At the r2SCAN level, PbCdSn2Te4 [#10] shows an enthalpy of formation of -0.3 eV atom⁻¹.
At the SG4 level, Y3Sc2InN6 [#65] shows an enthalpy of formation of -1.4 eV atom⁻¹.
At the PBEsol level, Zr8FeNi3 [P422] shows an enthalpy of formation of -0.3 eV atom⁻¹.
According to PBEsol, Y2PtZn [#38] has an enthalpy of formation of -0.8 eV atom⁻¹.
At the SevenNet-0 (machine-learned potential) level, Ba2ScBiO6 [#148] shows an enthalpy of formation of -2.5 eV atom⁻¹.
According to PBEsol, Al5As2Sb3 [I-4m2] has an enthalpy of formation of -0.2 eV atom⁻¹.
At the PBEsol level, CsAgCaTe2 [#119] shows an enthalpy of formation of -1.0 eV atom⁻¹.
According to r2SCAN-L, Ni2RhAl [P4/mmm] has an enthalpy of formation of -0.4 eV atom⁻¹.
At the r2SCAN+D3(BJ) level, Si3CN4 [#6] shows an enthalpy of formation of -0.5 eV atom⁻¹.
According to r2SCAN+rVV10, CaPbCdO2Br2 [#8] has an enthalpy of formation of -1.9 eV atom⁻¹.
According to PBEsol+D3(BJ), Ag2CdSnSe2Te2 [Fmm2] (remark: doubtful: it includes the strain energy of another functional's geometry) has an enthalpy of formation of -0.1 eV atom⁻¹.
At the r2SCAN-L level, Al4Se3S2 [C2/m] shows an enthalpy of formation of -0.8 eV atom⁻¹.